compound  case  method  remark  result
Si3N4 (amorphous, surface NH2: 4.3 nm⁻², surface NH: 4.3 nm⁻²)  etch step (*N)SiF3 + HF(g) → *NH + SiF4(g) (HF breaking the last Si-N back bond; once the site has reacted with 2 HF; the site also has a dative bond to *NH2), Si site with initial bond lengths Si–F 1.61, 1.61 and 1.63 Å, Si–N 1.73 and 2.15 Å, cleavage of the 1.73 Å bond, 1.16 nm² surface cell  HSE06-D3(BJ)//r2SCAN+rVV10  one patch of a glass that a learned potential made; one site of one small amorphous model; the saddle covers only part of the step; the surface is metastable, as it has a lower form  computed gap of the thin slab with its surface states (at the transition state) 4.77 eV
α-cristobalite SiO2(101) at a hydroxyl coverage of 4.9 nm⁻² (one OH per silanol Si)  reaction O-InMe2* + O → O-InMe(CH2)* + OH (hydrogen abstraction by a radical; following O-H* + InMe3 → O-InMe2* + CH4; the grafted In is bonded to one O and one OH of the surface), slab area 1.63 nm² per cell  HSE06-D3(BJ)//r2SCAN+rVV10  -  computed gap of the thin slab with its surface states (before the step) 5.89 eV; highest occupied level of the slab (before the step, relative to vacuum) -7.14 eV; lowest unoccupied level of the slab (before the step, relative to vacuum) -1.25 eV; computed gap of the thin slab with its surface states (at the transition state) 2.79 eV; computed gap of the thin slab with its surface states (after the step, with any gaseous product gone) 3.78 eV; highest occupied level of the slab (after the step, with any gaseous product gone, relative to vacuum) -7.01 eV
bare (10-10)-oriented wurtzite ZnO surface  etch step CH3F(g) → CH3 (on 1 O) + F (on 2 Zn) (CH3F breaking its C-F bond), supercell cross-section 1.34 nm²  HSE06-D3(BJ)//r2SCAN+rVV10  -  computed gap of the thin slab with its surface states (before the step) 2.51 eV; highest occupied level of the slab (before the step, relative to vacuum) -6.72 eV; lowest unoccupied level of the slab (before the step, relative to vacuum) -4.21 eV; computed gap of the thin slab with its surface states (at the transition state) 2.52 eV; computed gap of the thin slab with its surface states (with the products adsorbed) 2.53 eV
hydrogen-terminated silicon (111) with one Si-H bond per top-layer atom  etch step (*Si)Si(OH)3 + H2O(g) + H2O(g) → *SiH + H2O(g) + Si(OH)4(g) (H2O breaking the last Si-Si back bond, with a second H2O as the proton's relay; once the site has reacted with 2 H2O), supercell cross-section 1.15 nm²  HSE06-D3(BJ)//r2SCAN+rVV10  its k-points omit Γ, so the gap may be too wide; may include the relief of strain in an etched pit  computed gap of the thin slab with its surface states (after the step, with any gaseous product gone) 1.93 eV; highest occupied level of the slab (after the step, with any gaseous product gone, relative to vacuum) -5.30 eV; lowest unoccupied level of the slab (after the step, with any gaseous product gone, relative to vacuum) -3.38 eV
Y2O3(111) (bixbyite, Ia-3, clean surface)  etch step HBr(g) → Br (on 3 Y) + H (on 1 O) (HBr splitting its H-Br bond, starting over Y and O), supercell cross-section 1.94 nm²  HSE06-D3(BJ)//r2SCAN+rVV10  -  computed gap of the thin slab with its surface states (before the step) 4.36 eV; highest occupied level of the slab (before the step, relative to vacuum) -6.38 eV; lowest unoccupied level of the slab (before the step, relative to vacuum) -2.01 eV; computed gap of the thin slab with its surface states (with the products adsorbed) 4.38 eV
H-covered AlN(0001)-2×2 with N adatoms  reaction H* + H* → H2(g) (recombinative desorption) at an adatom and the nearest rest atom (N-H and Al-H), slab area 1.00 nm² per cell  HSE06-D3(BJ)//r2SCAN+rVV10  its k-points omit Γ, so the gap may be too wide  computed gap of the thin slab with its surface states (before the step) 5.09 eV; highest occupied level of the slab (before the step, relative to vacuum) -6.88 eV; lowest unoccupied level of the slab (before the step, relative to vacuum) -1.79 eV; computed gap of the thin slab with its surface states (at the transition state) 3.43 eV; computed gap of the thin slab with its surface states (after the step, with any gaseous product gone) 3.01 eV; highest occupied level of the slab (after the step, with any gaseous product gone, relative to vacuum) -5.48 eV
non-crystalline Si2N2O with functional groups at areal densities of 1.7 nm⁻² (NH2), 3.4 nm⁻² (OH) and 3.4 nm⁻² (NH)  etch step (*NH)2(*O)Si(OH) + HCl(g) → (*NH)2(*O)SiCl + H2O(g) (HCl replacing OH), fourfold-coordinated Si, initially 1.62/1.66 Å from its O neighbors and 1.70/1.73 Å from its N neighbors, 1.62 Å bond dissociates, 1.18 nm² simulation cell  HSE06-D3(BJ)//r2SCAN+rVV10  one patch of a glass that a learned potential made; one site of one small amorphous model; the surface is metastable, as it has a lower form  computed gap of the thin slab with its surface states (before the step) 5.19 eV; highest occupied level of the slab (before the step, relative to vacuum) -6.25 eV; lowest unoccupied level of the slab (before the step, relative to vacuum) -1.06 eV; computed gap of the thin slab with its surface states (at the transition state) 4.96 eV
4H-SiC(0001), with one H on each top Si atom  etch step F2(g) → F (on the site's neighbour H) + F (on the site's own Si), with the surface's Si-H parted, which frees HF (the first reaction of F2 near the Si-C back bond of (*C)3SiH), 0.98 nm² cell  HSE06-D3(BJ)//r2SCAN+rVV10  on the hexagonally stacked one of this polytype's two terraces  computed gap of the thin slab with its surface states (before the step) 3.44 eV; highest occupied level of the slab (before the step, relative to vacuum) -6.51 eV; lowest unoccupied level of the slab (before the step, relative to vacuum) -3.07 eV; computed gap of the thin slab with its surface states (with the products adsorbed) 3.42 eV
(2×1) Si0.5Ge0.5(100) with one hydrogen atom chemisorbed on each atom of the surface dimers  etch step (*Ge)(*GeH)(*Si)SiH + HCl(g) → (*GeH)(*Si)SiHCl + *GeH (HCl breaking the Si-Ge back bond), target Si bound before the step to H at 1.49 Å, another Si at 2.36 Å and two Ge neighbours at 2.40 and 2.45 Å, 2.40 Å bond severed, in-plane cell area 1.22 nm²  HSE06-D3(BJ)//r2SCAN+rVV10  its k-points omit Γ, so the gap may be too wide; one random arrangement of the alloy  computed gap of the thin slab with its surface states (before the step) 2.07 eV; highest occupied level of the slab (before the step, relative to vacuum) -5.26 eV; lowest unoccupied level of the slab (before the step, relative to vacuum) -3.19 eV; computed gap of the thin slab with its surface states (at the transition state) 2.03 eV; computed gap of the thin slab with its surface states (with the products adsorbed) 2.18 eV
unterminated a-InGaZnO4 slab  etch step *ZnCl + HCl(g) → *ZnCl-Cl + H (on 1 O) (HCl splitting its H-Cl bond; once the site has reacted with 1 HCl), at a site with one Zn that starts bonded to O at 1.96, O at 1.97, O at 2.05 and Cl at 2.30 Å, 1.16 nm² cell  HSE06-D3(BJ)//r2SCAN+rVV10  one patch of a glass that a learned potential made; the reference surface relaxed to a lower form  computed gap of the thin slab with its surface states (before the step) 2.86 eV; highest occupied level of the slab (before the step, relative to vacuum) -7.83 eV; lowest unoccupied level of the slab (before the step, relative to vacuum) -4.96 eV; computed gap of the thin slab with its surface states (at the transition state) 2.85 eV; computed gap of the thin slab with its surface states (with the products adsorbed) 2.74 eV
bare m-ZrO2(-111)  etch step F2(g) → F (on 1 O and 1 Zr) + F (on 1 Zr) (F2 breaking its F-F bond), supercell cross-section 1.33 nm²  HSE06-D3(BJ)//r2SCAN+rVV10  -  computed gap of the thin slab with its surface states (before the step) 5.25 eV; highest occupied level of the slab (before the step, relative to vacuum) -7.57 eV; lowest unoccupied level of the slab (before the step, relative to vacuum) -2.32 eV; computed gap of the thin slab with its surface states (with the products adsorbed) 4.28 eV
monolayer MoS2, with one top S in 16 missing  etch step NF3(g) → F (on 2 Mo) + NF2 (near the surface, with no covalent bond to it) (NF3 breaking its N-F bond), 1.40 nm² cell  HSE06-D3(BJ)//r2SCAN+rVV10  its k-points omit Γ, so the gap may be too wide; the path was followed in a higher electronic state  computed gap of the thin slab with its surface states (with the products adsorbed) 1.49 eV
H-covered Si(001)-2×1, strained by +1.5% in its plane  neutral Sn atom on Si's site, 2.44 nm² cell  HSE06-D3(BJ)//r2SCAN+rVV10  its k-points omit Γ, so the gap may be too wide  computed gap of the thin slab with its surface states (with Sn in the fourth atomic layer (between the dimer rows)) 1.69 eV; highest occupied level of the slab (with Sn in the fourth atomic layer (between the dimer rows), relative to vacuum) -5.22 eV; lowest unoccupied level of the slab (with Sn in the fourth atomic layer (between the dimer rows), relative to vacuum) -3.52 eV; computed gap of the thin slab with its surface states (with Sn in the fourth atomic layer (under a dimer row)) 1.69 eV; highest occupied level of the slab (with Sn in the fourth atomic layer (under a dimer row), relative to vacuum) -5.22 eV; lowest unoccupied level of the slab (with Sn in the fourth atomic layer (under a dimer row), relative to vacuum) -3.53 eV
amorphous Al2O3 surface with 7.2 fluorine atoms per square nanometer  etch step HF(g) → F (on 1 Al) + H (on 1 O) (HF splitting its H-F bond, starting over Al and O), supercell cross-section 1.11 nm²  HSE06-D3(BJ)//r2SCAN+rVV10  one patch of a glass that a learned potential made; the surface is metastable, as it has a lower form  computed gap of the thin slab with its surface states (before the step) 5.53 eV; highest occupied level of the slab (before the step, relative to vacuum) -9.28 eV; lowest unoccupied level of the slab (before the step, relative to vacuum) -3.74 eV; computed gap of the thin slab with its surface states (at the transition state) 5.56 eV
bare (10-10) surface of GaN  etch step *NH2 + *NH → *N + NH3(g) (NH3 forming from NH2 and a neighbouring NH; once the site has reacted with 3 HCl), supercell cross-section 0.99 nm²  r2SCAN+rVV10  -  computed gap of the thin slab with its surface states (at the transition state) 1.98 eV; computed gap of the thin slab with its surface states (after the step, with any gaseous product gone) 1.75 eV